Computed values

crystal	space group	theory	remark	bulk modulus [GPa]
ordered CrSn1.5Ge0.5	Amm2	DFT (PBEsol)	doubtful: it relaxed to a cell whose proportions differ from the given one's by over 8%	118
AgIn3Sb2Te2	P-4m2	PET-OMAD-S+D3(BJ) (machine-learned potential)	-	48
ordered Sr0.75Ca0.25S	P4/mmm	MACE-MPA-0+D3(BJ) (machine-learned potential)	-	56
Ta7Ir	I4/mmm	hybrid DFT (HSE06)	-	229
Mg3Pt4Zn	I4/mmm	DFT (PBEsol)	-	151
KNa2AuSe2	Pnnm	DFT (PBEsol)	-	21
Sc2TiZn	P4/mmm	DFT (PBEsol)	-	80
ordered Mg0.125Cd0.5Hg0.375Se	P3m1	PET-MAD-S 1.6+D3(BJ) (machine-learned potential)	-	50
W2TiSiC4	P3m1	hybrid DFT (HSE06)	-	227
In3AlP3Sb	R3m	DFT (PBEsol)	-	63
Pb3Sn2CdTe6	C2/m	DFT (PBEsol)	-	47
Mn3Pb	Pm-3m	hybrid DFT (HSE06)	not the ground state	57
Ba2Mn2Ni2Sb3As	C2	SevenNet-l3i5 (machine-learned potential)	-	50
MgRh5	P-62m	DFT (PBEsol)	-	218
Ga2AlBSb4	P-42m	DFT (PBEsol)	-	61
TiVIr2O8	Immm	SevenNet-0 (machine-learned potential)	-	227
Na4BaSb2	R-3m	PET-OMat-S+D3(BJ) (machine-learned potential)	-	25
NbWS4	Amm2	HSE06+D3(BJ)	doubtful	74
AgRhSe2	R-3m	PET-OMAD-S (machine-learned potential)	-	83
MgGeAsP	I212121	DFT-LDA	-	66
Mg4ZnO5	I4/mmm	PET-OMat-S (machine-learned potential)	-	155
NbNi6Sn	P4/mmm	DFT (PBEsol)	-	208
IrPt2Fe	Pmmm	DFT (r2SCAN)	not the ground state; doubtful	257
Pd3CuZn2	P4/mmm	MACE-MPA-0 (machine-learned potential)	doubtful: the cell is unstable against strain in DFT	137